- Zr4C2SbS [P-6m2, no. 187]: SevenNet-0 (machine-learned potential) volume 17 Å³ per atom
- Sc3NiAl5 [P-62m, no. 189]: SCAN N(E) within ~0.2 eV of E_F 0.325 states/eV per atom
- Sc3Sb2Se [Immm, no. 71]: DFT (r2SCAN) calculated band-gap energy 0.0 eV
- YWO4 [Cmmm, no. 65], lattice parameters set to ScWO4 values: DFT (r2SCAN) calculated band-gap energy 0.0 eV
- Mg3Zn2O5 [C2/m, no. 12]: DFT (PBEsol) calculated band-gap energy 2.5 eV
- InRhPdZn [F-43m, no. 216]: DFT (PBEsol) formation energy per atom -0.5 eV per atom
- CoAl2 [I4/mmm, no. 139]: PET-OMAD-S (machine-learned potential) volume 13 Å³ per atom
- B2AsP [P3m1, no. 156], 4/4 superlattice: PET-MAD-S 1.6 (machine-learned potential) volume 13 Å³ per atom
- MoHf2C3 [P3m1, no. 156]: PET-OMat-S (machine-learned potential) lowest zone-center optical phonon frequency (negative if imaginary) 59.12 cm^-1
- InAlBP3 [P3m1, no. 156]: DFT (r2SCAN) formation energy per atom -0.2 eV per atom
- K3Zn2F7 [I4/mmm], +2.4% biaxial strain in the (100) plane, other dimensions held: DFT (PBEsol) (remark: without LO-TO splitting) highest phonon wavenumber at q = 0 (without LO–TO splitting) 401 cm^-1
- VRuAuZn [F-43m, no. 216]: HSEsol volume 14 Å³ per atom